Task: estimate the r2SCAN result for a Ga vacancy defect paired with S incorporated on the N sublattice in wurtzite gallium mononitride (charge -2, Cs symmetry, local vibrational mode: the highest of 4, mainly a stretch of Ga-S, in a phonon gap).
Answer: tilt of the defect S atom's oscillation direction away from the c-axis 58 °

Q: What does CCSD(T)//ωB97X-D3(BJ) give for the gas-phase dissociative ionization e⁻ + P(SMe)3 → P(SMe)2 + SMe⁺ (rearranged) + 2 e⁻ (remark: not checked against measurements)?
A: The thermochemical threshold at 0 K is 10.49 eV.